| Crystal | Theory | Electronic DOS in a window of about ±0.2 eV centered on the Fermi energy [states/eV per atom] | Average band velocity magnitude at EF [10⁵ m/s] |
|---|---|---|---|
| cubic SnP | LDA | 0.306 | 14.42 |